Calculated properties

Task: estimate the r²SCAN result for KI₅O₁₂ in No. 5.
Answer: maximum electromechanical coupling coefficient k_t² 16.3 %, maximum longitudinal piezoelectric coefficient d33 34.7 pC/N, maximum longitudinal piezoelectric stress coefficient 0.93 C/m2, maximum e31,f 1.03 C/m2, highest longitudinal piezoelectric g constant 198.4 mV m/N and max. harvester FoM e31,f²/ε 4.6 GPa

Q: What does r²SCAN give for betaII-Li₃VO₄?
A: The maximum electromechanical coupling coefficient k_t² is 7.2 %, the maximum longitudinal piezoelectric coefficient d33 is 10.8 pC/N, the maximum longitudinal piezoelectric stress coefficient is 0.71 C/m2, the maximum e31,f is 0.64 C/m2, the highest longitudinal piezoelectric g constant is 144.3 mV m/N and the max. harvester FoM e31,f²/ε is 5.9 GPa.

Q: What does r²SCAN give for Na₃TbCl₆ in No. 146?
A: The maximum electromechanical coupling coefficient k_t² is 0.0 %, the maximum longitudinal piezoelectric coefficient d33 is 1.6 pC/N, the maximum longitudinal piezoelectric stress coefficient is 0.03 C/m2, the maximum e31,f is 0.07 C/m2, the highest longitudinal piezoelectric g constant is 30.2 mV m/N and the max. harvester FoM e31,f²/ε is 0.1 GPa.

Task: estimate the r²SCAN result for Na₃AsS₄ in No. 217.
Answer: maximum electromechanical coupling coefficient k_t² 29.9 %, maximum longitudinal piezoelectric stress coefficient 1.12 C/m2, dh 0.0 pC/N and max. thickness-shear k² 84.2 %

Q: What does r²SCAN give for beta-Na₂ThF₆?
A: The maximum electromechanical coupling coefficient k_t² is 0.8 %, the maximum longitudinal piezoelectric coefficient d33 is 5.1 pC/N, the maximum longitudinal piezoelectric stress coefficient is 0.20 C/m2, the maximum e31,f is 0.36 C/m2, the highest longitudinal piezoelectric g constant is 84.3 mV m/N and the max. harvester FoM e31,f²/ε is 2.2 GPa.

Q: What does r²SCAN give for Na₂CdSnS₄ in No. 121?
A: The maximum electromechanical coupling coefficient k_t² is 2.6 %, the maximum longitudinal piezoelectric coefficient d33 is 19.1 pC/N, the maximum longitudinal piezoelectric stress coefficient is 0.29 C/m2, the highest longitudinal piezoelectric g constant is 275.0 mV m/N, the dh is 0.0 pC/N and the highest piezoelectric charge constant in shear is 46.1 pC/N.

Q: What does r²SCAN give for TiPN₃ in No. 26?
A: The maximum electromechanical coupling coefficient k_t² is 4.7 %, the maximum longitudinal piezoelectric coefficient d33 is 10.1 pC/N, the maximum longitudinal piezoelectric stress coefficient is 1.91 C/m2, the maximum e31,f is 1.17 C/m2, the highest longitudinal piezoelectric g constant is 39.4 mV m/N and the max. harvester FoM e31,f²/ε is 5.0 GPa.

Q: What does r²SCAN give for BiGaO₃ in No. 7?
A: The maximum electromechanical coupling coefficient k_t² is 2.5 %, the maximum longitudinal piezoelectric coefficient d33 is 14.4 pC/N, the maximum longitudinal piezoelectric stress coefficient is 0.58 C/m2, the maximum e31,f is 0.73 C/m2, the highest longitudinal piezoelectric g constant is 106.1 mV m/N and the max. harvester FoM e31,f²/ε is 5.0 GPa.